{"compound": "Ba₂Pd₄GaSn₃", "space_group": "P4̄m2, no. 115", "method": "r2SCAN", "imaginary part of the interband dielectric function at 0.5 eV": 78, "imaginary part of the interband dielectric function at 0.75 eV": 53, "imaginary part of the interband dielectric function at 1 eV": 33, "imaginary part of the interband dielectric function at 1.25 eV": 23, "imaginary part of the interband dielectric function at 1.5 eV": 20, "imaginary part of the interband dielectric function at 2 eV": 9.4}
{"compound": "SrLa₅Sb₆", "space_group": "C2/m, no. 12", "method": "r2SCAN+rVV10", "occupied Sb 5p band center relative to the Fermi level [eV]": -1.16}
{"compound": "Ti3Pt4Sb4", "space_group": "I-42m", "method": "r2SCAN shifted to the HSE06 gap", "n_∞": 3.93, "optical dielectric constant": 15.4, "n(589 nm)": 5.48, "optical anisotropy Δn in the long-wavelength limit": 0.070, "birefringence value (Δn) at λ = 589 nm": 0.093, "photon energy hν at the 1 per micron onset of direct absorption [eV]": 1.94}
{"compound": "Nb₆Co₇ mu phase", "method": "r2SCAN", "average Bader charge of Nb [e]": 0.67, "average Bader charge of Co [e]": -0.57}
{"compound": "C₄H₈BF₄N₅", "space_group": "P1̄, no. 2", "method": "r2SCAN with spin–orbit coupling", "valence-band spin-splitting energy [meV]": 0.00, "valence-band spin-splitting coefficient α [eV Å]": 0.00, "energy separation of the spin-split conduction bands [meV]": 0.00, "CB spin-splitting coefficient α [eV Å]": 0.00}
{"compound": "Cu3Ta14S24", "space_group": "P1", "method": "r2SCAN", "E_form [eV atom⁻¹]": -1.2}
{"compound": "BaRhSn₄", "space_group": "Cmcm, no. 63", "method": "r2SCAN", "450 nm reflectance [%]": 57, "550 nm reflectance [%]": 60, "633 nm reflectance [%]": 62, "650 nm reflectance [%]": 63}
{"compound": "Hg₂CdTe₃", "space_group": "Cc, no. 9", "method": "r2SCAN+rVV10", "C46 [GPa]": -5.7}
{"compound": "TaS₅", "space_group": "P2₁/m, no. 11", "method": "r2SCAN+rVV10", "real part ε_1 of the complex permittivity for 633 nm light": 9.1, "dielectric loss factor ε″ at 633 nm wavelength": 6.3}
{"compound": "CuPt₃O₆", "space_group": "Cmmm, no. 65", "method": "r2SCAN+U", "average Bader charge of Cu [e]": 1.19, "average Bader charge of Pt [e]": 1.42, "average Bader charge of O [e]": -0.91}
{"compound": "RbAuBr₂Cl", "space_group": "I4/mmm, no. 139", "method": "r2SCAN+rVV10", "electron band mass [m_0]": 0.14}
{"compound": "Fr₂Mg₂Po₃", "space_group": "C2/m, no. 12", "method": "r2SCAN shifted to the HSE06 gap with spin–orbit coupling", "n_∞": 2.45, "optical dielectric constant": 5.98, "n(589 nm)": 2.68, "optical anisotropy Δn in the long-wavelength limit": 0.030, "birefringence value (Δn) at λ = 589 nm": 0.076, "photon energy hν at the 1 per micron onset of direct absorption [eV]": 1.25}
{"compound": "Pt₅Ag₂Zn", "space_group": "I4/mmm, no. 139", "method": "r2SCAN", "ρλ along the worst axis [×10⁻¹⁶ Ω m²]": 31.7}
{"compound": "Sr₂HgO₂At₂", "space_group": "C2/m, no. 12", "method": "r2SCAN with spin–orbit coupling", "valence-band spin-splitting energy [meV]": 0.00, "valence-band spin-splitting coefficient α [eV Å]": 0.00, "energy separation of the spin-split conduction bands [meV]": 0.00, "CB spin-splitting coefficient α [eV Å]": 0.00}
{"compound": "La₂FeRu₂", "space_group": "Immm, no. 71", "method": "r2SCAN", "average Bader charge of La [e]": 1.22, "average Bader charge of Fe [e]": 0.02, "average Bader charge of Ru [e]": -1.23}
{"compound": "Li₃Nd₂(BO₃)₃", "space_group": "P2₁/c, no. 14", "method": "r2SCAN", "5d-projected electron count per Nd site in the occupied bands": 1.1, "occupied Nd 5d band center relative to the valence band maximum [eV]": -3.01, "2p-projected electron count per B site in the occupied bands": 1.0, "occupied B 2p band center relative to the valence band maximum [eV]": -4.30, "2p-projected electron count per O site in the occupied bands": 5.0, "occupied O 2p band center relative to the valence band maximum [eV]": -2.53}
{"compound": "MgNi₆Zn₅", "space_group": "Immm, no. 71", "method": "r2SCAN", "unscreened intraband plasma energy [eV]": 5.82, "minimum unscreened plasma energy over polarizations [eV]": 4.81, "lowest volume plasmon energy E_p [eV]": 13.04, "−ε_1/ε_2 at 633 nm": 0.58, "solar absorptance of an opaque sample [%]": 37, "T_vis of a 10 nm film [%]": 36}
{"compound": "Sr₁₄Al₈Bi₃", "space_group": "R3̄, no. 148", "method": "r2SCAN", "net spin moment [μB per atom]": 0.0}
{"compound": "FeV(PO₄)₂F₂", "space_group": "P1̄, no. 2", "method": "r2SCAN+U", "mean atomic volume [Å^3/atom]": 12}
{"compound": "ScHfPt₄Si₂", "space_group": "Amm2, no. 38", "method": "r2SCAN", "electronic density of states N(E_F) with SO coupling [per eV per atom]": 0.28, "cohesive energy with SOC [eV atom⁻¹]": 6.13}
{"compound": "BaSr₂Pt₂", "space_group": "P4/mbm, no. 127", "method": "r2SCAN", "Ba 5d projected DOS at the Fermi level (states/eV per Ba atom)": 0.30, "Sr 4d projected DOS at the Fermi level (states/eV per Sr atom)": 0.13, "Pt 5d projected DOS at the Fermi level (states/eV per Pt atom)": 0.054}
{"compound": "Zr₂ZnN", "space_group": "P6₃/mmc, no. 194", "method": "r2SCAN", "remark": "metallic, and in good metals electrons carry most of the heat", "PBEsol Wiedemann-Franz electronic thermal conductivity κ_el at 300 K [W m⁻¹ K⁻¹]": 18, "bulk modulus divided by modulus of rigidity": 1.69, "longitudinal elastic wave velocity (v_l) [km s⁻¹]": 6.06, "transverse wave speed c_T [km s⁻¹]": 3.49, "Debye-averaged speed of sound [km s⁻¹]": 3.87, "θ_D [K]": 455, "minimum lattice thermal conductivity [W m⁻¹ K⁻¹]": 1.1}
{"compound": "WMnRu2", "space_group": "Fm-3m", "method": "r2SCAN", "plasma frequency [eV]": 3.69, "v_F,rms [×10⁵ m/s]": 5.73, "figure of merit ρ_0λ [×10⁻¹⁶ Ω m²]": 22.0, "spin polarization of the current [%]": -19}
{"compound": "Li₂CeAlH₈", "space_group": "P1̄, no. 2", "method": "HSE06", "theoretical energy gap [eV]": 2.4}
{"compound": "Co₂GeP", "space_group": "P2₁/c, no. 14", "method": "r2SCAN", "principal EFG component V_zz at the Ge site [×10²¹ V/m²]": 8.27, "EFG asymmetry parameter η at the Ge site": 0.88, "magnitude of e²qQ/h at the Ge site [MHz]": 39.2, "maximum germanium nuclear quadrupole resonance (NQR) frequency [MHz]": 6.11, "principal EFG component V_zz at the P site [×10²¹ V/m²]": -4.38, "EFG asymmetry parameter η at the P site": 0.10}
{"compound": "K₃(SeO₄)F", "space_group": "I4/mcm, no. 140", "method": "HSE06", "theoretical energy gap [eV]": 6.2}
{"compound": "SrRhP", "space_group": "P2₁3, no. 198", "method": "r2SCAN", "mean atomic volume [Å^3/atom]": 21}
{"compound": "Ba₂CuMgMn₂F₁₄", "space_group": "P1̄, no. 2", "method": "r2SCAN+U", "shortest Mn–F distance [Å]": 1.82, "shortest Cu–F distance [Å]": 1.89, "shortest Mg–F distance [Å]": 2.05, "shortest Ba–F distance [Å]": 2.58}
{"compound": "LaAgSi2", "space_group": "Cmcm", "method": "r2SCAN", "unscreened intraband plasma energy [eV]": 3.71, "minimum unscreened plasma energy over polarizations [eV]": 3.39, "lowest volume plasmon energy E_p [eV]": 14.06, "solar absorptance of an opaque sample [%]": 45, "T_vis of a 10 nm film [%]": 26, "hyperbolic bandwidth [eV]": 0.00}
{"compound": "TiCrGe", "space_group": "Pnma", "method": "r2SCAN", "principal EFG component V_zz at the Ti site [×10²¹ V/m²]": 0.80, "EFG asymmetry parameter η at the Ti site": 0.89, "magnitude of e²qQ/h at the Ti site [MHz]": 4.78, "maximum titanium nuclear quadrupole resonance (NQR) frequency [MHz]": 0.937, "principal EFG component V_zz at the Cr site [×10²¹ V/m²]": -1.23, "EFG asymmetry parameter η at the Cr site": 0.02}
{"compound": "PdPtAu14", "space_group": "Amm2", "method": "r2SCAN", "mean atomic volume [Å^3/atom]": 17}
{"compound": "MgMnP2O7", "space_group": "P-1", "method": "r2SCAN+U", "spacing between the uppermost valence band and the next one of like spin [eV]": 0.00}